DFT results

Within r2SCAN ΔSCF, a Pt substitutional on Ga (Pt_Ga) in ZnGaInO4 in P2/m, no. 10 (Ga and Zn ordered in rows, charge +1, atom: Ga with 5 O at 1.89 to 2.19 Å, 3.2 Å from the defect) (remark: such values missed their lab check, which had only other elements) is found to have a core-level Ga 2p binding-energy shift (relative to the perfect crystal) of 0.60 eV, an initial-state part of the Ga 2p shift (relative to the perfect crystal) of 0.67 eV and a final-state (screening) part of the Ga 2p shift (relative to the perfect crystal) of -0.07 eV.